| crystal | symmetry | theory | density [g/cm3] | energy above the convex hull of competing phases [meV per atom] | cohesive energy per atom [eV/atom] |
|---|---|---|---|---|---|
| K2HgTe2 | I-42d, No. 122 | r²SCAN+rVV10 | 4.89 | -24 | 2.40 |